Computed values

According to r²SCAN, cubic ScNiPtZn (F$\bar{4}$3m, #216) has a reflectance (450 nm) of 40 %, a reflectance (550 nm) of 53 %, a reflectance (633 nm) of 56 % and a reflectance (650 nm) of 56 %.

At the r²SCAN level, Ba4SrInAl5 (P-6m2) shows a mean Bader basin volume (Ba) of 31.0 Å³, a mean Bader basin volume (Sr) of 24.7 Å³, a mean Bader basin volume (In) of 63.1 Å³ and a mean Bader basin volume (Al) of 28.6 Å³.

According to r²SCAN, Sc3Zn3N (Fd-3m) has a mean Bader basin volume (Sc) of 11.4 Å³, a mean Bader basin volume (Zn) of 19.2 Å³ and a mean Bader basin volume (N) of 14.7 Å³.

At the r²SCAN level, tetragonal Sc$_3$VO (P4/mmm, #123) (remark: metallic, and in good metals electrons carry most of the heat) shows a bulk over shear modulus of 1.66, a longitudinal sound speed of 6.76 km/s, a transverse sound speed of 3.91 km/s, a mean sound speed of 4.34 km/s, a Debye temperature of 497 K and a minimum lattice thermal conductivity of 1.2 W/(m K).

At the r²SCAN level, NbMnGa2 (P4/mmm) shows an interband ε2 (0.5 eV) of 35, an interband ε2 (0.75 eV) of 36, an interband ε2 (1 eV) of 33, an interband ε2 (1.25 eV) of 39, an interband ε2 (1.5 eV) of 31 and an interband ε2 (2 eV) of 21.

At the r²SCAN level, ScTaFe2 (Fm-3m) shows a states at the Fermi level of 0.36 per eV per atom.

At the r²SCAN level, Ti8IrPd3 (P4/mmm) shows a nearest neighbours (Ti–Ir) of 2.69 Å and a nearest neighbours (Ti–Pd) of 2.73 Å.

At the r²SCAN+rVV10 level, rhombohedral Cu$_2$ZrBr$_6$ (R$\bar{3}$, #148) shows an electron density of states mass of 6.5 m_e, an effective density of conduction states at 300 K of 4.1e+20 per cm³, a distance to the next conduction band of 0.14 eV, a hole mass of 2.4 m_e, a hole density of states mass of 6.4 m_e and an effective density of valence states at 300 K of 4.1e+20 per cm³.